PET-OMat-S (machine-learned potential) predicts that W<sub>3</sub>Rh<sub>5</sub> [Amm2, orthorhombic] (under an applied pressure of 4.5 GPa) has a lowest optical phonon at the zone centre (negative if imaginary) of 98.14 cm⁻¹.
PET-OMat-S (machine-learned potential) gives Sc<sub>2</sub>LaCu [P4mm, tetragonal] a lowest optical phonon at the zone centre (negative if imaginary) of 78.40 cm⁻¹.
r2SCAN+rVV10 predicts that Sn<sub>2</sub>Ge<sub>2</sub>S<sub>2</sub>TeSe [Pm, monoclinic] has a lowest optical phonon at the zone centre (negative if imaginary) of 30.15 cm⁻¹.
r2SCAN meta-GGA gives In<sub>3</sub>GaPSb<sub>3</sub> [Pm, monoclinic] a lowest optical phonon at the zone centre (negative if imaginary) of 30.97 cm⁻¹.
r2SCAN meta-GGA predicts that Be<sub>2</sub>SnGeP<sub>4</sub> [I-4, tetragonal] has a lowest optical phonon at the zone centre (negative if imaginary) of 121.8 cm⁻¹.
PET-MAD-S 1.6 (machine-learned potential) predicts that Sr<sub>2</sub>Au<sub>4</sub>ZnAgAl<sub>4</sub> [C2/m, monoclinic] (under an applied pressure of 1 GPa) has a lowest optical phonon at the zone centre (negative if imaginary) of 38.45 cm⁻¹.
PET-OMat-S (machine-learned potential) predicts that Ba<sub>2</sub>AuAs [R-3m, rhombohedral] has a lowest optical phonon at the zone centre (negative if imaginary) of 45.97 cm⁻¹.
GGA-PBEsol predicts that AgZn<sub>2</sub>InSe<sub>4</sub> [I-42m, tetragonal] has a lowest optical phonon at the zone centre (negative if imaginary) of 44.46 cm⁻¹.